First-principles data

Calculations on orthorhombic Cu3AsS4 with DFT (r2SCAN) yield an electron occupation of the 3d subshell per copper atom of 9.7, an occupied Cu 3d band center relative to the valence band maximum of -2.37 eV, an electron occupation of the 4s subshell per arsenic atom of 1.5, an occupied As 4s band center relative to the valence band maximum of -13.50 eV, an electron occupation of the 4p subshell per arsenic atom of 2.7 and an electron occupation of the 3p subshell per sulfur atom of 4.7.
Calculations on BaRhV2O8 [P-3] with DFT (r2SCAN) yield an electron occupation of the 2p subshell per oxygen atom of 4.8 and an occupied O 2p band center relative to the valence band maximum of -3.07 eV.
With r²SCAN+U, we obtain for Ba2BiFeO5 [Cmc21] an electron occupation of the 3d subshell per iron atom of 5.8, an occupied Fe 3d band center relative to the valence band maximum of -5.31 eV, an electron occupation of the 2p subshell per oxygen atom of 5.2 and an occupied O 2p band center relative to the valence band maximum of -2.14 eV.
Calculations on PbLu2F8 [C2/m] with DFT (r2SCAN) yield an electron occupation of the 6s subshell per lead atom of 1.9, an occupied Pb 6s band center relative to the valence band maximum of -3.94 eV, an electron occupation of the 6p subshell per lead atom of 0.6, an occupied Pb 6p band center relative to the valence band maximum of -2.99 eV, an electron occupation of the 5d subshell per lutetium atom of 1.0 and an occupied Lu 5d band center relative to the valence band maximum of -3.09 eV.
With r²SCAN+rVV10, we obtain for VTeS [C2/m] an electron occupation of the 3p subshell per sulfur atom of 4.5 and a barycentre of the filled part of the S 3p band referenced to the Fermi energy of -3.93 eV.
Calculations on RbNaTeF6 [P312] with DFT (r2SCAN) yield an electron occupation of the 2p subshell per fluorine atom of 5.7 and an occupied F 2p band center relative to the valence band maximum of -3.64 eV.
Calculations on C28H40Cl4N2Nb [P1] with r²SCAN+rVV10 yield an electron occupation of the 2p subshell per carbon atom of 2.9, an occupied C 2p band center relative to the valence band maximum of -4.91 eV, an electron occupation of the 3p subshell per chlorine atom of 5.4 and an occupied Cl 3p band center relative to the valence band maximum of -3.20 eV.
With DFT (r2SCAN), we obtain for Ca4Hf4O11 [Pm] an electron occupation of the 5d subshell per hafnium atom of 1.8, an occupied Hf 5d band center relative to the valence band maximum of -6.32 eV, an electron occupation of the 2p subshell per oxygen atom of 5.1 and an occupied O 2p band center relative to the valence band maximum of -5.55 eV.
Calculations on Mn2Rh5ZnB2 [P4/mbm] with DFT (r2SCAN) yield an electron occupation of the 3d subshell per manganese atom of 5.4, a barycentre of the filled part of the Mn 3d band referenced to the Fermi energy of -3.06 eV, an electron occupation of the 4d subshell per rhodium atom of 8.4, a barycentre of the filled part of the Rh 4d band referenced to the Fermi energy of -2.88 eV, an electron occupation of the 3d subshell per zinc atom of 9.9 and a barycentre of the filled part of the Zn 3d band referenced to the Fermi energy of -7.11 eV.
Calculations on Cr2FeIr8 [C2/m] with DFT (r2SCAN) yield an electron occupation of the 3d subshell per chromium atom of 5.0, a barycentre of the filled part of the Cr 3d band referenced to the Fermi energy of -2.35 eV, an electron occupation of the 3d subshell per iron atom of 6.5, a barycentre of the filled part of the Fe 3d band referenced to the Fermi energy of -3.58 eV, an electron occupation of the 5d subshell per iridium atom of 7.9 and a barycentre of the filled part of the Ir 5d band referenced to the Fermi energy of -3.70 eV.
With DFT (r2SCAN), we obtain for BaAg2Au2 [I4/mmm] an electron occupation of the 5p subshell per barium atom of 6.0, a barycentre of the filled part of the Ba 5p band referenced to the Fermi energy of -13.89 eV, an electron occupation of the 4d subshell per silver atom of 9.9, a barycentre of the filled part of the Ag 4d band referenced to the Fermi energy of -4.59 eV, an electron occupation of the 5d subshell per gold atom of 9.8 and a barycentre of the filled part of the Au 5d band referenced to the Fermi energy of -4.51 eV.
Calculations on Rb2Cu(H2P2O7)2·2H2O [P-1] with r²SCAN+U yield an electron occupation of the 4p subshell per rubidium atom of 6.0, an occupied Rb 4p band center relative to the valence band maximum of -8.40 eV, an electron occupation of the 3d subshell per copper atom of 9.1, an occupied Cu 3d band center relative to the valence band maximum of -2.86 eV, an electron occupation of the 1s subshell per hydrogen atom of 0.4 and an occupied H 1s band center relative to the valence band maximum of -7.16 eV.
With DFT (r2SCAN), we obtain for Pd5CuAu6 [Immm] an electron occupation of the 4d subshell per palladium atom of 9.4, a barycentre of the filled part of the Pd 4d band referenced to the Fermi energy of -2.04 eV, an electron occupation of the 3d subshell per copper atom of 9.8, a barycentre of the filled part of the Cu 3d band referenced to the Fermi energy of -1.94 eV, an electron occupation of the 5d subshell per gold atom of 9.7 and a barycentre of the filled part of the Au 5d band referenced to the Fermi energy of -4.07 eV.
With DFT (r2SCAN), we obtain for MnCoGa2 [I4/mmm] an electron occupation of the 3d subshell per manganese atom of 5.7, a barycentre of the filled part of the Mn 3d band referenced to the Fermi energy of -3.07 eV, an electron occupation of the 3d subshell per cobalt atom of 7.9, a barycentre of the filled part of the Co 3d band referenced to the Fermi energy of -2.09 eV, an electron occupation of the 4s subshell per gallium atom of 1.1 and a barycentre of the filled part of the Ga 4s band referenced to the Fermi energy of -7.69 eV.
With r²SCAN+rVV10, we obtain for La2CoNi [R3m] an electron occupation of the 5d subshell per lanthanum atom of 2.3, a barycentre of the filled part of the La 5d band referenced to the Fermi energy of -1.70 eV, an electron occupation of the 4f subshell per lanthanum atom of 0.2, a barycentre of the filled part of the La 4f band referenced to the Fermi energy of -1.58 eV, an electron occupation of the 3d subshell per cobalt atom of 7.9 and a barycentre of the filled part of the Co 3d band referenced to the Fermi energy of -1.77 eV.
With DFT (r2SCAN), we obtain for Ba3Au4 [Cmcm] an electron occupation of the 5p subshell per barium atom of 6.0, a barycentre of the filled part of the Ba 5p band referenced to the Fermi energy of -14.19 eV, an electron occupation of the 5d subshell per gold atom of 9.8 and a barycentre of the filled part of the Au 5d band referenced to the Fermi energy of -4.49 eV.
With r²SCAN+rVV10, we obtain for C4H14Ga2N2Se5 [C2/c] an electron occupation of the 2p subshell per nitrogen atom of 3.7, an occupied N 2p band center relative to the valence band maximum of -8.69 eV, an electron occupation of the 1s subshell per hydrogen atom of 0.6, an occupied H 1s band center relative to the valence band maximum of -6.68 eV, an electron occupation of the 4s subshell per gallium atom of 1.0 and an occupied Ga 4s band center relative to the valence band maximum of -6.76 eV.
Calculations on BaZn2P2 [I4/mmm] with DFT (r2SCAN) yield an electron occupation of the 5p subshell per barium atom of 6.0, an occupied Ba 5p band center relative to the valence band maximum of -13.96 eV, an electron occupation of the 3d subshell per zinc atom of 10, an occupied Zn 3d band center relative to the valence band maximum of -7.49 eV, an electron occupation of the 3p subshell per phosphorus atom of 4.8 and an occupied P 3p band center relative to the valence band maximum of -2.78 eV.
With DFT (r2SCAN), we obtain for Ti3Ni4As4 [I-42m] an electron occupation of the 3d subshell per titanium atom of 2.9, an occupied Ti 3d band center relative to the valence band maximum of -2.16 eV, an electron occupation of the 3d subshell per nickel atom of 8.8, an occupied Ni 3d band center relative to the valence band maximum of -2.28 eV, an electron occupation of the 4s subshell per arsenic atom of 1.6 and an occupied As 4s band center relative to the valence band maximum of -11.47 eV.
Calculations on PdAsO4·H2O [C2/c] with DFT (r2SCAN) yield an electron occupation of the 4d subshell per palladium atom of 8.1, an occupied Pd 4d band center relative to the valence band maximum of -2.88 eV, an electron occupation of the 1s subshell per hydrogen atom of 0.4, an occupied H 1s band center relative to the valence band maximum of -7.96 eV, an electron occupation of the 4s subshell per arsenic atom of 0.5 and an occupied As 4s band center relative to the valence band maximum of -9.40 eV.
With r²SCAN+rVV10, we obtain for BaSrMgP2 [Cmc21] an electron occupation of the 5p subshell per barium atom of 6.0, an occupied Ba 5p band center relative to the valence band maximum of -12.85 eV, an electron occupation of the 3p subshell per phosphorus atom of 5.0 and an occupied P 3p band center relative to the valence band maximum of -1.29 eV.
Calculations on KTi3Bi5 [P6/mmm] with r²SCAN+rVV10 yield an electron occupation of the 3p subshell per potassium atom of 6.0, a barycentre of the filled part of the K 3p band referenced to the Fermi energy of -15.43 eV, an electron occupation of the 3d subshell per titanium atom of 3.0, a barycentre of the filled part of the Ti 3d band referenced to the Fermi energy of -1.28 eV, an electron occupation of the 6s subshell per bismuth atom of 1.8 and a barycentre of the filled part of the Bi 6s band referenced to the Fermi energy of -10.90 eV.
With DFT (r2SCAN), we obtain for La8Ag2C [C2/m] an electron occupation of the 5d subshell per lanthanum atom of 2.2, a barycentre of the filled part of the La 5d band referenced to the Fermi energy of -1.09 eV, an electron occupation of the 4f subshell per lanthanum atom of 0.1, a barycentre of the filled part of the La 4f band referenced to the Fermi energy of -0.95 eV, an electron occupation of the 4d subshell per silver atom of 9.7 and a barycentre of the filled part of the Ag 4d band referenced to the Fermi energy of -5.15 eV.
Calculations on Au2RuCl6 [C2/c] with r²SCAN+rVV10 yield an electron occupation of the 5d subshell per gold atom of 9.6, a barycentre of the filled part of the Au 5d band referenced to the Fermi energy of -2.84 eV, an electron occupation of the 4d subshell per ruthenium atom of 6.4, a barycentre of the filled part of the Ru 4d band referenced to the Fermi energy of -3.34 eV, an electron occupation of the 3p subshell per chlorine atom of 5.3 and a barycentre of the filled part of the Cl 3p band referenced to the Fermi energy of -3.47 eV.
With DFT (r2SCAN), we obtain for Y3Pd3Al [Cmcm] an electron occupation of the 4d subshell per yttrium atom of 1.9, a barycentre of the filled part of the Y 4d band referenced to the Fermi energy of -2.18 eV, an electron occupation of the 4d subshell per palladium atom of 9.3, a barycentre of the filled part of the Pd 4d band referenced to the Fermi energy of -3.61 eV, an electron occupation of the 3p subshell per aluminum atom of 2.4 and a barycentre of the filled part of the Al 3p band referenced to the Fermi energy of -2.58 eV.
With DFT (r2SCAN), we obtain for Cu2HfTe2Se [C2/m] an electron occupation of the 5p subshell per tellurium atom of 4.5, an occupied Te 5p band center relative to the valence band maximum of -3.06 eV, an electron occupation of the 4p subshell per selenium atom of 4.7 and an occupied Se 4p band center relative to the valence band maximum of -4.18 eV.
With DFT (r2SCAN), we obtain for Ag4SbSe [P4/mmm] an electron occupation of the 4d subshell per silver atom of 9.9, a barycentre of the filled part of the Ag 4d band referenced to the Fermi energy of -4.56 eV, an electron occupation of the 5s subshell per antimony atom of 1.8, a barycentre of the filled part of the Sb 5s band referenced to the Fermi energy of -9.69 eV, an electron occupation of the 5p subshell per antimony atom of 3.9 and a barycentre of the filled part of the Sb 5p band referenced to the Fermi energy of -3.10 eV.
With DFT (r2SCAN), we obtain for NASICON-type NaTi2(PO4)3 an electron occupation of the 3d subshell per titanium atom of 1.9, an occupied Ti 3d band center relative to the valence band maximum of -4.13 eV, an electron occupation of the 3p subshell per phosphorus atom of 1.0, an occupied P 3p band center relative to the valence band maximum of -5.35 eV, an electron occupation of the 2p subshell per oxygen atom of 5.0 and an occupied O 2p band center relative to the valence band maximum of -3.06 eV.
Calculations on Rb2LuSi4O10F [P21/m] with DFT (r2SCAN) yield an electron occupation of the 4p subshell per rubidium atom of 6.0, an occupied Rb 4p band center relative to the valence band maximum of -8.32 eV, an electron occupation of the 5d subshell per lutetium atom of 1.1, an occupied Lu 5d band center relative to the valence band maximum of -2.72 eV, an electron occupation of the 4f subshell per lutetium atom of 14 and an occupied Lu 4f band center relative to the valence band maximum of -0.86 eV.
Calculations on CsAg2SnCl8 [P-1] with r²SCAN+rVV10 yield an electron occupation of the 5p subshell per tin atom of 1.8, an electron occupation of the 3p subshell per chlorine atom of 5.5 and an occupied Cl 3p band center relative to the valence band maximum of -2.49 eV.
With DFT (r2SCAN), we obtain for Hf3NiPd2Al3 [P-62m] an electron occupation of the 5d subshell per hafnium atom of 3.0, a barycentre of the filled part of the Hf 5d band referenced to the Fermi energy of -2.67 eV, an electron occupation of the 3d subshell per nickel atom of 8.9, a barycentre of the filled part of the Ni 3d band referenced to the Fermi energy of -2.45 eV, an electron occupation of the 4d subshell per palladium atom of 9.1 and a barycentre of the filled part of the Pd 4d band referenced to the Fermi energy of -4.36 eV.
With r²SCAN+rVV10, we obtain for Rb2Mg2SeS2 [C2/m] an electron occupation of the 4p subshell per rubidium atom of 6.0, an occupied Rb 4p band center relative to the valence band maximum of -11.11 eV, an electron occupation of the 4p subshell per selenium atom of 5.5, an occupied Se 4p band center relative to the valence band maximum of -1.40 eV, an electron occupation of the 3p subshell per sulfur atom of 5.4 and an occupied S 3p band center relative to the valence band maximum of -2.44 eV.